Computed values

Crystal; Space group; Functional; Magnetic moment [μB/atom]
hexagonal NiMoN2; P63/mmc; r2SCAN; 0.00
cotunnite-type SnCl2; Pnma; r2SCAN+rVV10; 0.00
orthorhombic ZnGeN2 (zinc germanium nitride); C222; HSE06; 0.00
orthorhombic SrNb2Se4; P212121; r2SCAN; 0.00
monoclinic Mo2O5 (molybdenum pentoxide); C2/m; r2SCAN+U; 0.00
B2TeSe; R3m; r2SCAN; 0.00
monoclinic Mo9S26; Cm; r2SCAN+rVV10; 0.00
rhombohedral Ti8Si3N10; R3m; r2SCAN; 0.00
hexagonal LiC2; P6/mmm; r2SCAN; 0.00
tetragonal Ca4YNi8Si2; I41/a; r2SCAN; 0.00
monoclinic MoTeO6; P21; r2SCAN+rVV10; 0.00
Tl2BaSiS4; P21/c; r2SCAN+rVV10; 0.00